Calculated properties

compound & symmetry & theory & average phonon-limited current spin polarization [%] & phonon-limited current spin polarization P, maximized over direction [%] & magnitude of the mean phonon-limited current spin polarization [%] & lowest principal resistivity ρ_min at room temperature (phonon scattering only) [μΩ-cm] \\
\hline
tetragonal Fe₈Zn & I4/mmm & DFT-PBEsol & 82 & 84 & 82 & 17.65 \\